Calculated properties

r²SCAN predicts that an a-Zr0.8Y0.2O1.9/4H-SiC gate stack (remark: a learned potential made the glass) has a density of the insulating layer of 5.352 g/cm³ and a relative permittivity of the insulating film at optical frequencies of 4.465. r²SCAN predicts that an a-TaO1.52N0.65/GaN gate stack (remark: a learned potential made the glass) has a density of the insulating layer of 7.720 g/cm³ and a relative permittivity of the insulating film at optical frequencies of 5.346. r²SCAN gives an a-Y0.7Ga0.3O1.5/GaN gate stack (remark: a learned potential made the glass) a density of the insulating layer of 4.921 g/cm³ and a relative permittivity of the insulating film at optical frequencies of 3.630. r²SCAN gives an a-Tb0.9Sc0.1O1.5/4H-SiC gate stack (remark: a learned potential made the glass) a density of the insulating layer of 7.525 g/cm³ and a relative permittivity of the insulating film at optical frequencies of 3.897. r²SCAN gives an a-Lu0.6Y0.4O1.5/GaN gate stack (remark: a learned potential made the glass) a density of the insulating layer of 7.552 g/cm³ and a relative permittivity of the insulating film at optical frequencies of 3.758. r²SCAN gives amorphous Ta0.8Ca0.2O1.6N0.4 on GaN (remark: a learned potential made the glass) a density of the insulating layer of 6.863 g/cm³ and a relative permittivity of the insulating film at optical frequencies of 4.388. r²SCAN gives an a-Pr0.6Ti0.4O1.03N0.44/GaN gate stack (remark: a learned potential made the glass) a density of the insulating layer of 5.390 g/cm³ and a relative permittivity of the insulating film at optical frequencies of 4.940. r²SCAN predicts that an a-Al0.5Si0.5O1.27N0.32/4H-SiC gate stack (remark: a learned potential made the glass) has a density of the insulating layer of 2.522 g/cm³ and a relative permittivity of the insulating film at optical frequencies of 2.599. r²SCAN predicts that an a-Ti0.6Be0.4O1.6/ML WS2 gate stack (remark: a learned potential made the glass; this method failed its lab check) has a density of the insulating layer of 3.174 g/cm³ and a relative permittivity of the insulating film at optical frequencies of 4.152. r²SCAN gives an a-La0.6Ta0.4O1.9/GaAs gate stack (remark: a learned potential made the glass; this method failed its lab check) a density of the insulating layer of 6.863 g/cm³ and a relative permittivity of the insulating film at optical frequencies of 4.043. r²SCAN gives an a-Lu0.6Zr0.4O1.7/GaN gate stack (remark: a learned potential made the glass) a density of the insulating layer of 7.552 g/cm³ and a relative permittivity of the insulating film at optical frequencies of 3.973. r²SCAN gives amorphous Ta0.7Al0.3O1.89N0.21 on 4H-SiC (remark: a learned potential made the glass) a density of the insulating layer of 6.134 g/cm³ and a relative permittivity of the insulating film at optical frequencies of 3.740. r²SCAN predicts that an a-SiO2/4H-SiC gate stack (remark: a learned potential made the glass) has a density of the insulating layer of 2.308 g/cm³ and a relative permittivity of the insulating film at optical frequencies of 2.179. r²SCAN gives an a-B0.8Hf0.2O1.6/4H-SiC gate stack (remark: a learned potential made the glass) a density of the insulating layer of 3.179 g/cm³ and a relative permittivity of the insulating film at optical frequencies of 2.366. r²SCAN gives an a-Zr0.8Al0.2O1.38N0.35/GaN gate stack (remark: a learned potential made the glass) a density of the insulating layer of 4.844 g/cm³ and a relative permittivity of the insulating film at optical frequencies of 4.697. r²SCAN predicts that an a-CaMgO2/GaN gate stack (remark: a learned potential made the glass) has a density of the insulating layer of 2.830 g/cm³ and a relative permittivity of the insulating film at optical frequencies of 3.084. r²SCAN predicts that an a-Ga2O3/GaP gate stack (remark: a learned potential made the glass; this method failed its lab check) has a density of the insulating layer of 4.987 g/cm³ and a relative permittivity of the insulating film at optical frequencies of 3.396. r²SCAN predicts that an a-Ge0.6Ti0.4O2/GaN gate stack (remark: a learned potential made the glass) has a density of the insulating layer of 3.246 g/cm³ and a relative permittivity of the insulating film at optical frequencies of 3.044. r²SCAN gives an a-SiO1.45N0.36/ML WSe2 gate stack (remark: a learned potential made the glass; this method failed its lab check) a density of the insulating layer of 2.407 g/cm³ and a relative permittivity of the insulating film at optical frequencies of 2.474. r²SCAN predicts that an a-SiO2/GaAs gate stack (remark: a learned potential made the glass; this method failed its lab check) has a density of the insulating layer of 2.308 g/cm³ and a relative permittivity of the insulating film at optical frequencies of 2.179. r²SCAN gives an a-Hf0.9Be0.1O1.9/GaN gate stack (remark: a learned potential made the glass) a density of the insulating layer of 8.677 g/cm³ and a relative permittivity of the insulating film at optical frequencies of 4.066. r²SCAN gives an a-AlSmO3/InGaAs2 gate stack (remark: a learned potential made the glass; this method failed its lab check) a density of the insulating layer of 5.323 g/cm³ and a relative permittivity of the insulating film at optical frequencies of 3.332. r²SCAN gives an a-Hf0.5La0.5O1.27N0.32/In2AsP gate stack (remark: a learned potential made the glass; this method failed its lab check) a density of the insulating layer of 7.418 g/cm³ and a relative permittivity of the insulating film at optical frequencies of 4.586. r²SCAN predicts that amorphous Ba0.5Si0.5O1.29N0.14 on GaN (remark: a learned potential made the glass) has a density of the insulating layer of 4.087 g/cm³ and a relative permittivity of the insulating film at optical frequencies of 2.817.